Calculations on orthorhombic CdMg₂Se₂Te (No. 36) with DFT-r2SCAN yield a NLO coefficient d_powder of 6.28 pm/V, a maximum SHG coefficient d for parallel pump and harmonic polarizations of 11.9 pm/V and a Miller coefficient of 0.087 pm/V.

Calculations on monoclinic AgGaS₃Zn (No. 8) with DFT-r2SCAN yield a NLO coefficient d_powder of 16.1 pm/V, a maximum SHG coefficient d for parallel pump and harmonic polarizations of 29.9 pm/V and a Miller coefficient of 0.126 pm/V.

With DFT-r2SCAN, we obtain for orthorhombic GeS₄Sr₃ (No. 31) a NLO coefficient d_powder of 7.51 pm/V, a maximum SHG coefficient d for parallel pump and harmonic polarizations of 13.8 pm/V and a Miller coefficient of 0.101 pm/V.

With DFT-r2SCAN, we obtain for monoclinic AuGeP (No. 5) a NLO coefficient d_powder of 162 pm/V, a maximum SHG coefficient d for parallel pump and harmonic polarizations of 276 pm/V and a Miller coefficient of 0.024 pm/V.

Calculations on monoclinic SSe₃Sn₄ (No. 6) with DFT-r2SCAN yield a NLO coefficient d_powder of 8.89 pm/V, a maximum SHG coefficient d for parallel pump and harmonic polarizations of 14.1 pm/V and a Miller coefficient of 0.004 pm/V.

Calculations on CuAuAl2Te4 (I-4) with DFT-r2SCAN yield a NLO coefficient d_powder of 52.1 pm/V, a maximum SHG coefficient d for parallel pump and harmonic polarizations of 71.1 pm/V and a Miller coefficient of 0.089 pm/V.

With DFT-r2SCAN, we obtain for orthorhombic AlBiO₃ (No. 26) a NLO coefficient d_powder of 6.37 pm/V, a maximum SHG coefficient d for parallel pump and harmonic polarizations of 10.9 pm/V and a Miller coefficient of 0.095 pm/V.

With DFT-r2SCAN, we obtain for cubic CdSe₈Zn₇ (No. 216) a NLO coefficient d_powder of 20.6 pm/V, a maximum SHG coefficient d for parallel pump and harmonic polarizations of 28.2 pm/V, a RI of 2.539 and a Miller coefficient of 0.128 pm/V.